Calculated properties

r2SCAN gives the titanium iron silicide TiFe₆Si₅ (Immm) (remark: metallic, and in good metals electrons carry most of the heat) a B/G ratio of 1.59, a longitudinal speed of sound of 8.46 km s⁻¹, a transverse elastic wave velocity v_t of 4.95 km s⁻¹, a v_m of 5.49 km s⁻¹, a Debye temp. of 746 K and a κ_L,min of 2.1 W/(m K). r2SCAN predicts that intermetallic Sr₆PdCu (R-3) (remark: metallic, and in good metals electrons carry most of the heat) has a B/G ratio of 1.70, a longitudinal speed of sound of 3.04 km s⁻¹, a transverse elastic wave velocity v_t of 1.75 km s⁻¹, a v_m of 1.94 km s⁻¹, a Debye temp. of 163 K and a κ_L,min of 0.29 W/(m K). r2SCAN predicts that intermetallic Hf₄PdAl (I422) (remark: metallic, and in good metals electrons carry most of the heat) has a B/G ratio of 5.21, a longitudinal speed of sound of 3.69 km s⁻¹, a transverse elastic wave velocity v_t of 1.44 km s⁻¹, a v_m of 1.63 km s⁻¹, a Debye temp. of 180 K and a κ_L,min of 0.50 W/(m K). r2SCAN predicts that AgTeO₄ (P2₁/c) has a B/G ratio of 1.85, a longitudinal speed of sound of 5.57 km s⁻¹, a transverse elastic wave velocity v_t of 3.12 km s⁻¹, a v_m of 3.47 km s⁻¹, a Debye temp. of 453 K and a κ_L,min of 1.3 W/(m K). r2SCAN gives Hf₂ON₂ (P1) a B/G ratio of 2.09, a longitudinal speed of sound of 5.93 km s⁻¹, a transverse elastic wave velocity v_t of 3.21 km s⁻¹, a v_m of 3.58 km s⁻¹, a Debye temp. of 456 K and a κ_L,min of 1.3 W/(m K). r2SCAN+U predicts that Ba3Fe3NbSi2O14 (P321) has a B/G ratio of 2.31, a longitudinal speed of sound of 5.51 km s⁻¹, a transverse elastic wave velocity v_t of 2.89 km s⁻¹, a v_m of 3.23 km s⁻¹, a Debye temp. of 394 K and a κ_L,min of 1.1 W/(m K). r2SCAN predicts that intermetallic La₂RhGa₃ (Cm) (remark: metallic, and in good metals electrons carry most of the heat) has a B/G ratio of 3.08, a longitudinal speed of sound of 3.77 km s⁻¹, a transverse elastic wave velocity v_t of 1.79 km s⁻¹, a v_m of 2.02 km s⁻¹, a Debye temp. of 213 K and a κ_L,min of 0.51 W/(m K). r2SCAN gives intermetallic LaY₅Al₆ (Immm) (remark: metallic, and in good metals electrons carry most of the heat) a B/G ratio of 2.05, a longitudinal speed of sound of 4.93 km s⁻¹, a transverse elastic wave velocity v_t of 2.68 km s⁻¹, a v_m of 2.99 km s⁻¹, a Debye temp. of 309 K and a κ_L,min of 0.69 W/(m K). r2SCAN predicts that intermetallic CoBe₁₂ (I4/mmm) (remark: metallic, and in good metals electrons carry most of the heat) has a B/G ratio of 1.10, a longitudinal speed of sound of 10.5 km s⁻¹, a transverse elastic wave velocity v_t of 6.71 km s⁻¹, a v_m of 7.37 km s⁻¹, a Debye temp. of 1097 K and a κ_L,min of 3.3 W/(m K). r2SCAN gives intermetallic Ni₄Pt₅ (P1) (remark: metallic, and in good metals electrons carry most of the heat) a B/G ratio of 2.71, a longitudinal speed of sound of 4.49 km s⁻¹, a transverse elastic wave velocity v_t of 2.23 km s⁻¹, a v_m of 2.50 km s⁻¹, a Debye temp. of 313 K and a κ_L,min of 0.88 W/(m K). r2SCAN predicts that intermetallic ZrMn₃ (R-3m) (remark: metallic, and in good metals electrons carry most of the heat) has a B/G ratio of 1.15, a longitudinal speed of sound of 5.10 km s⁻¹, a transverse elastic wave velocity v_t of 3.24 km s⁻¹, a v_m of 3.56 km s⁻¹, a Debye temp. of 420 K and a κ_L,min of 1.0 W/(m K). r2SCAN gives the niobium cobalt silicide Nb₃Co₂Si (Fd-3m) (remark: metallic, and in good metals electrons carry most of the heat) a B/G ratio of 3.31, a longitudinal speed of sound of 5.91 km s⁻¹, a transverse elastic wave velocity v_t of 2.74 km s⁻¹, a v_m of 3.09 km s⁻¹, a Debye temp. of 378 K and a κ_L,min of 1.1 W/(m K). r2SCAN gives intermetallic La₂PdCu₂ (C2/m) (remark: metallic, and in good metals electrons carry most of the heat) a B/G ratio of 3.54, a longitudinal speed of sound of 3.40 km s⁻¹, a transverse elastic wave velocity v_t of 1.54 km s⁻¹, a v_m of 1.74 km s⁻¹, a Debye temp. of 181 K and a κ_L,min of 0.44 W/(m K). r2SCAN gives intermetallic CaGa₂Al₄ (P4₂/mnm) (remark: metallic, and in good metals electrons carry most of the heat) a B/G ratio of 1.76, a longitudinal speed of sound of 5.82 km s⁻¹, a transverse elastic wave velocity v_t of 3.31 km s⁻¹, a v_m of 3.68 km s⁻¹, a Debye temp. of 412 K and a κ_L,min of 0.98 W/(m K). r2SCAN predicts that RbLi₆B₂O₆F (Pnma) has a B/G ratio of 1.88, a longitudinal speed of sound of 6.09 km s⁻¹, a transverse elastic wave velocity v_t of 3.40 km s⁻¹, a v_m of 3.78 km s⁻¹, a Debye temp. of 512 K and a κ_L,min of 1.5 W/(m K). r2SCAN gives intermetallic Fe₂Ni₃Pt₂ (C2/m) (remark: metallic, and in good metals electrons carry most of the heat) a B/G ratio of 3.03, a longitudinal speed of sound of 4.87 km s⁻¹, a transverse elastic wave velocity v_t of 2.33 km s⁻¹, a v_m of 2.62 km s⁻¹, a Debye temp. of 336 K and a κ_L,min of 0.98 W/(m K).